DFT results

- Ga-doped a-Ti0.50Si0.50/Si contact (sample 15, dopant on Si site 8 in the film, coordination 7 Ti + 2 Si): r2SCAN (VASP, relaxed) segregation energy ΔE_seg vs. bulk -0.433 eV, electron Schottky barrier shift ΔφBn -0.0334 eV, ΔV on dopant incorporation 2.46 Å³
- B dopant occupying Si site 2 in layer 4 of an amorphous Ti0.33(Si,Ge)0.67 contact to Si0.5Ge0.5 (3 Ge and 1 Si nearest neighbors, sample 4): HSE06 + spin-orbit coupling segregation energy ΔE_seg vs. bulk -0.505 eV, electron Schottky barrier shift ΔφBn 0.720 eV